| Formula | Case | Functional | Remark | Result |
|---|---|---|---|---|
| otherwise H-covered Si(001)-2×1, strained by +1.5% in its plane | reaction Cl* + H* → HCl(g) (recombinative desorption) with one atom from each of two neighbouring top atoms that aren't dimerised (SiH-Cl and SiH-H), 2.44 nm² cell | transition-state theory on r2SCAN+rVV10 | this method missed its lab check on barriers; a lower path may exist | log10(k/s⁻¹) at 400 °C -2.6; log10(k/s⁻¹) at 600 °C 1.0; log10(k/s⁻¹) at 800 °C 3.2; log10(k/s⁻¹) at 1000 °C 4.8 |
| H-covered Si0.5Ge0.5(001)-2×1, coherently strained to Si (−2.0% in-plane strain) | reaction H* + H* → H2(g) (recombinative desorption) at the two atoms of one dimer (Si-H and Si-H), 2.36 nm² supercell | transition-state theory on rev-vdW-DF2//r2SCAN+rVV10 | r2SCAN+rVV10 missed its lab check on barriers; one random arrangement of the alloy | log10(k/s⁻¹) at 400 °C -4.6; log10(k/s⁻¹) at 600 °C -0.4; log10(k/s⁻¹) at 800 °C 2.2; log10(k/s⁻¹) at 1000 °C 4.0 |
| hydroxylated (101) surface of α-cristobalite SiO2, 4.9 OH nm⁻², all single silanols | reaction O-SiH(NMe2)2* + H2O2 → O-Si(NMe2)2(OH)* + H2O (oxidant's insertion; following O-H* + SiH(NMe2)3 → O-SiH(NMe2)2* + HNMe2; the grafted Si is bonded to one O of the surface), 1.63 nm² supercell | transition-state theory on ωB97M-V//r2SCAN+rVV10 | not checked against measurements | log10 of the surface reaction rate constant in s⁻¹, starting from the adsorbed state, at 300 °C -0.3; log10 of the surface reaction rate constant in s⁻¹, starting from the adsorbed state, at 400 °C 1.7 |
| otherwise hydrogen-terminated silicon (001)-(2×1) with one gallium atom in the nearest equivalent top site not bonded to the reaction site | reaction Cl* + H* → HCl(g) (recombinative desorption) at the two atoms of one dimer (Si-Cl and Si-H), hydrogen-free gallium atom, 2.36 nm² lateral cell | transition-state theory on RPBE//r2SCAN+rVV10 | r2SCAN+rVV10 missed its lab check on barriers; the products lie above the transition state; the saddle may be that of another motion | log10(k/s⁻¹) at 400 °C -3.8; log10(k/s⁻¹) at 600 °C 0.5; log10(k/s⁻¹) at 800 °C 3.2; log10(k/s⁻¹) at 1000 °C 5.1 |
| bare Al(111) | reaction HfCl4 → HfCl3* + Cl* (dissociative adsorption), 1.10 nm² cell | transition-state theory on rev-vdW-DF2//r2SCAN+rVV10 | r2SCAN+rVV10 missed its lab check on barriers | log10 of the surface reaction rate constant in s⁻¹, starting from the adsorbed state, at 100 °C 8.7; log10 of the surface reaction rate constant in s⁻¹, starting from the adsorbed state, at 200 °C 9.6; log10 of the surface reaction rate constant in s⁻¹, starting from the adsorbed state, at 300 °C 10.2; log10 of the surface reaction rate constant in s⁻¹, starting from the adsorbed state, at 400 °C 10.6 |
| amorphous Al2O3 surface with an F coverage of 7.2 nm⁻² | ligand transfer F* + AlCl(CH3)2 → Cl* + AlF(CH3)2, which hands Cl to a top Al atom (originally bonded to 2 O and 2 F), 1.11 nm² supercell | transition-state theory on ωB97M-V//r2SCAN+rVV10 | r2SCAN+rVV10 missed its lab check on barriers; a higher saddle may lie on the way; one patch of a glass that a learned potential made; the products lie above the transition state; the surface is metastable, as it has a lower form | log10 of the surface reaction rate constant in s⁻¹ at 150 °C, from the adsorbed state 3.6; log10 of the surface reaction rate constant in s⁻¹ at 250 °C, from the adsorbed state 5.4; log10 of the surface reaction rate constant in s⁻¹ at 350 °C, from the adsorbed state 6.6 |
| 4H-polytype SiC, (000-1) surface with bilayer steps, remaining dangling bonds terminated by H | reaction Cl* + H* → HCl(g) (recombinative desorption) at an atom of a step's edge and the lower terrace's nearest (Si-Cl and C-H), 2.62 nm² supercell | transition-state theory on HSE06-D3(BJ)//r2SCAN+rVV10 | r2SCAN+rVV10 missed its lab check on barriers; the products lie above the transition state; the saddle may be that of another motion | log10(k/s⁻¹) at 1100 °C -0.2; log10(k/s⁻¹) at 1350 °C 2.2; log10(k/s⁻¹) at 1600 °C 4.0 |
| amorphous InGaZnO4 with 6.9 OH/nm² | reaction O-AlMe(OiPr)* + H2O → O-Al(OH)(OiPr)* + CH4 (co-reactant's ligand exchange; following O-H* + AlMe2(OiPr) → O-AlMe(OiPr)* + CH4; the grafted Al is bonded to two O of the surface), 1.16 nm² supercell | transition-state theory on HSE06-D3(BJ)//r2SCAN+rVV10 | r2SCAN+rVV10 missed its lab check on barriers; one patch of a glass that a learned potential made | log10 of the surface reaction rate constant in s⁻¹, starting from the adsorbed state, at 300 °C 1.4; log10 of the surface reaction rate constant in s⁻¹, starting from the adsorbed state, at 400 °C 3.1 |
| clean Si0.75Ge0.25(001)-2×1, strained to the lattice of Si (−1.0%) | reaction As (adatom) + Si (top layer) → As (top layer) + Si (adatom) (an adatom's exchange into the top layer), 2.36 nm² cell | transition-state theory on HSE06-D3(BJ)//r2SCAN+rVV10 | not checked against measurements; a bare dimer is flat rather than buckled in some state; one random arrangement of the alloy | log10(k/s⁻¹) at 400 °C 1.3; log10(k/s⁻¹) at 600 °C 4.0; log10(k/s⁻¹) at 800 °C 5.8; log10(k/s⁻¹) at 1000 °C 6.9 |
| clean Si(001)-2×1, strained by −1.5% in its plane | reaction In (second layer) + Si (top layer) → In (top layer) + Si (second layer) (direct exchange between the top two layers; the two bonded atoms swap places directly, with no adatom or vacancy to help), 2.29 nm² cell | transition-state theory on HSE06-D3(BJ)//r2SCAN+rVV10 | not checked against measurements; its electronic state is in doubt; the surface rearranged as it relaxed | log10(k/s⁻¹) at 400 °C 6.3; log10(k/s⁻¹) at 600 °C 7.9; log10(k/s⁻¹) at 800 °C 8.9; log10(k/s⁻¹) at 1000 °C 9.6 |
| H-covered diamond(111) | reaction H* + H* → H2(g) (recombinative desorption) at two neighbouring top atoms (C-H and C-H), cell area 0.88 nm² | transition-state theory on r2SCAN+rVV10 | this method missed its lab check on barriers; a spin crossing wasn't calculated | log10 of the barrier-crossing rate constant (k in s⁻¹) at 700 °C -5.9; log10 of the barrier-crossing rate constant (k in s⁻¹) at 900 °C -2.4; log10 of the barrier-crossing rate constant (k in s⁻¹) at 1100 °C 0.2 |
| otherwise clean Si(001)-2×1 in which one P atom replaces the first atom's dimer partner | reaction H* + H* → H2(g) (recombinative desorption) at neighbouring atoms of two dimers in one row (Si-H and Si-H), 2.36 nm² supercell | transition-state theory on RPBE//r2SCAN+rVV10 | r2SCAN+rVV10 missed its lab check on barriers; a bare dimer is flat rather than buckled in some state | log10(k/s⁻¹) at 400 °C -0.8; log10(k/s⁻¹) at 600 °C 2.6; log10(k/s⁻¹) at 800 °C 4.8; log10(k/s⁻¹) at 1000 °C 6.3 |
| H-covered Si(001)-2×1 with one Sn atom in place of the first atom's dimer partner | reaction H* + H* → H2(g) (recombinative desorption) at neighbouring atoms of two dimers in one row (Si-H and Si-H), 2.36 nm² supercell | transition-state theory on HSE06-D3(BJ)//r2SCAN+rVV10 | r2SCAN+rVV10 missed its lab check on barriers | log10(k/s⁻¹) at 400 °C -3.0; log10(k/s⁻¹) at 600 °C 0.9; log10(k/s⁻¹) at 800 °C 3.4; log10(k/s⁻¹) at 1000 °C 5.1 |
| ZnF2(110) | ligand transfer F* + Si(CH3)4 → CH3* + SiF(CH3)3, which hands CH3 to a top Zn atom (originally bonded to 5 F), 1.65 nm² cell | transition-state theory on ωB97M-V//r2SCAN+rVV10 | r2SCAN+rVV10 missed its lab check on barriers | log10 of the surface reaction rate constant in s⁻¹ at 150 °C, from the adsorbed state -7.6; log10 of the surface reaction rate constant in s⁻¹ at 250 °C, from the adsorbed state -3.7; log10 of the surface reaction rate constant in s⁻¹ at 350 °C, from the adsorbed state -1.0 |
| β-Si3N4(0001) terminated with 6.0 NH2 and 6.0 NH groups per nm² | reaction N-H* + SiH2(NEt2)2 → N-SiH2(NEt2)* + HNEt2 (first ligand exchange), 1.50 nm² supercell | transition-state theory on rev-vdW-DF2//r2SCAN+rVV10 | r2SCAN+rVV10 missed its lab check on barriers | log10 of the surface reaction rate constant in s⁻¹, starting from the adsorbed state, at 100 °C -2.6; log10 of the surface reaction rate constant in s⁻¹, starting from the adsorbed state, at 200 °C 0.4; log10 of the surface reaction rate constant in s⁻¹, starting from the adsorbed state, at 300 °C 2.4; log10 of the surface reaction rate constant in s⁻¹, starting from the adsorbed state, at 400 °C 3.8 |
| bare GaN(10-10) slab | etch step *NH2 + *NH → *N + NH3(g) (NH3 forming from NH2 and a neighbouring NH; once the site has reacted with 3 HCl), cell area 0.99 nm² | transition-state theory on rev-vdW-DF2//r2SCAN+rVV10 | not checked against measurements; the initial surface may have a lower form; the products lie above the transition state | log10 of the barrier-crossing rate constant in s⁻¹ at 25 °C -34.6; log10 of the barrier-crossing rate constant in s⁻¹ at 250 °C -13.7; log10 of the barrier-crossing rate constant in s⁻¹ at 600 °C -2.6 |